Simulation summary

Rb2TiCl6 (P-3m1)
functional: GW (G0W0 from HSE06)
computed smallest direct gap: 5.043 eV

tetragonal Ag2CdGeS4 (I-4, tetragonal), +2.25% biaxial strain in the (001) plane, other dimensions held
functional: r2SCAN
lowest optical phonon at the zone centre (negative if imaginary): 31.77 cm⁻¹

orthorhombic MgRuO4 (Pnc2, orthorhombic), +1.6% biaxial strain in the (001) plane, other dimensions held
functional: SevenNet-0 (machine-learned potential)
lowest optical phonon at the zone centre (negative if imaginary): 122.2 cm⁻¹

hexagonal HfRhPt (P63/mmc, hexagonal)
functional: PET-MAD-S 1.6 (machine-learned potential)
volume: 16.3 Å³/atom

CsMgAgO2 (Cmme)
functional: HSEsol
computed band gap: 2.37 eV

orthorhombic TiIn (Pmma, orthorhombic)
functional: PET-OMAD-S (machine-learned potential)
remark: without LO-TO splitting
top optical phonon: 231 cm-1

ζ′-Au5Sn, +1.5% uniaxial strain along [0001], other dimensions held
functional: HSE06
lowest optical phonon at the zone centre (negative if imaginary): 34.33 cm⁻¹

rhombohedral potassium niobium oxide (R3m, rhombohedral), +0.5% uniaxial strain along [1-100]
functional: PBEsol
remark: doubtful: the cells may differ in a second way, such as a distortion that only some of them made, so their differences needn't come from the stated change
lowest optical phonon at the zone centre (negative if imaginary): 176.7 cm⁻¹
mean lattice thermal conductivity at 300 K: 8.271 W/(m K)
lattice thermal conductivity across the c axis at 300 K: 8.062 W/(m K)
lattice thermal conductivity along the c axis at 300 K: 8.689 W/(m K)
mean lattice thermal conductivity at 300 K with a single isotope of each element: 8.316 W/(m K)
lab value: unstrained KNbO3 (orthorhombic, Amm2): thermal conductivity 4 W/(m K)

rhombohedral YNaOS (R-3m, rhombohedral), on the lattice of YAgOS
functional: SevenNet-l3i5 (machine-learned potential)
lowest optical phonon at the zone centre (negative if imaginary): 102.0 cm⁻¹

rhombohedral MnGe4S2Se3 (R3m, rhombohedral)
functional: HSE06
remark: not the ground state
hole mass (harmonic mean over directions): 0.520 m_e
largest spin moment on one atom: 4.535 μB

hexagonal CdHfZn4 (P6/mmm, hexagonal)
functional: PET-OMAD-S (machine-learned potential)
lowest optical phonon at the zone centre (negative if imaginary): 85.27 cm⁻¹

monoclinic Ga3Al2N4P (Cm, monoclinic)
functional: r2SCAN+SOC
remark: doubtful: it includes the strain energy of another functional's geometry
energy of formation: -0.84 eV/atom

orthorhombic RhCu3 (Pmm2, orthorhombic)
functional: WC
density of states within about 0.2 eV of the Fermi level: 0.696 states/eV per atom

trigonal ZnO (zinc(II) oxide) (P3m1, trigonal), -2.4% biaxial strain in the (0001) plane
functional: PBEsol
computed smallest direct gap: 0.618 eV
lab value: unstrained ZnO (wurtzite, P63mc): band gap 3.37 eV

AlSCl (P3m1)
functional: revPBE0
computed band gap: 5.75 eV

monoclinic Mg4SnZnO6 (C2/m, monoclinic)
functional: HSE06
mean distance from the Sn site to its 6 nearest neighbours: 2.404 Å